compound & symmetry & theory & remark & energy of formation [eV/atom] & measured \\
\hline
ordered BaAgAs0.5Sb0.5 & P-6m2, #187 & SG4 & doubtful: it includes the strain energy of another functional's geometry & -0.76 & - \\
CaMg2CdSe4 & I4/mmm, #139 & PBEsol & - & -1.22 & - \\
Nb6WIr & Amm2 & PBEsol & - & -0.21 & - \\
MnRuCoSn & F-43m, #216 & MACE-MPA-0 (machine-learned potential) & - & -0.08 & - \\
CoPt4Cu5 & P-1, #2 & vdW-DF-C09 & doubtful: it includes the strain energy of another functional's geometry & -0.06 & - \\
BaSr2CaSb2O & I4mm, #107 & r2SCAN & - & -1.81 & - \\
Cr23C6 & Fm-3m, #225 & PBEsol & - & -0.14 & formation enthalpy = -87.2 kcal/mol (298 K) \\
Ba2SrSTeSe & Pm, #6 & SevenNet-0 (machine-learned potential) & - & -1.99 & - \\
Pd3Au5 & Cmmm, #65 & PBEsol & - & -0.08 & - \\
ZrCoGa2 & Cmcm & LDA & doubtful: it includes the strain energy of another functional's geometry & -0.62 & - \\
monoclinic wolframite-type CuWO4 & P2/c & PBEsol & not the ground state & -1.61 & CuWO4 (P-1): formation enthalpy = -1105 kJ/mol (298 K) \\
FeMo5Co & Amm2, #38 & PBEsol & - & 0.18 & - \\
RbScO2 & I-42d & r2SCAN & - & -2.92 & - \\
ZrNbFe2P2 & Pmn21, #31 & PBEsol & - & -1.11 & - \\
Co4Pt4NiRh5 & Pm, #6 & PBEsol & - & 0.05 & - \\
ScPtZn & P-62m & r2SCAN+D3(BJ)-ATM & - & -0.99 & - \\
Ca6Cu6AsP3Sb2 & P-6, #174 & r2SCAN & - & -0.81 & - \\
Sc4ZrN5 & Immm, #71 & PBEsol & - & -2.09 & - \\
Be2Ge2PSbAs2 & C2 & r2SCAN & - & -0.18 & - \\
Cs2NiPdC4N4Br2 & I4/mmm & r2SCAN & - & -0.47 & - \\
NbPtPd4 & Cmmm, #65 & r2SCAN+SOC & doubtful: it includes the strain energy of another functional's geometry & -0.41 & - \\
RaPtCl6 & R-3m, #166 & r2SCAN & - & -1.47 & - \\
PtPd3Cu3 & R-3, #148 & HSE06 & doubtful: it includes the strain energy of another functional's geometry & -0.15 & - \\
Zn3S2Te & Imm2, #44 & HSE06 & - & -0.81 & - \\
Hf2CuGe & P21/m, #11 & r2SCAN & - & -0.51 & - \\
Cd2Hg2ZnSe2S3 & Cm & MACE-MPA-0 (machine-learned potential) & - & -0.47 & - \\
Mg2Pd8Zn & P4/mmm, #123 & r2SCAN+SOC & doubtful: it includes the strain energy of another functional's geometry & -0.38 & - \\
TaMoFe4 & P-3m1, #164 & PET-OMat-S (machine-learned potential) & - & -0.11 & - \\
Fe3Al4 & C2/m & HSE06 & doubtful & -0.20 & - \\
ScTaO4 & P2/m, #10 & LDA & doubtful: it includes the strain energy of another functional's geometry & -3.34 & - \\
Au13Cu2 & P-1 & r2SCAN+SOC & doubtful: it includes the strain energy of another functional's geometry & -0.01 & - \\
ScAl2In3N6 & P31m, #157 & PBEsol & - & -0.75 & - \\